Computed values

1. As vacancy close to the interface between Al2O3 and the cation-terminated (001) surface of In0.5Ga0.5As, 4.8 Å deep in In0.5Ga0.5As from its bottom cation-terminated (001) interface with Al2O3 (interface 2), site with 2 Ga and 2 In nearest neighbors: HSE06 (remark: one site in one model; one charge is only metastable; includes a wider rearrangement of the stack; this method missed its lab check) transition level above valence band of In0.5Ga0.5As (-1/-2) 1.20 eV, transition level below conduction band of In0.5Ga0.5As (-1/-2) -0.68 eV, transition level above valence band of amorphous Al2O3 (-1/-2) 3.11 eV, transition level below conduction band of amorphous Al2O3 (-1/-2) 2.33 eV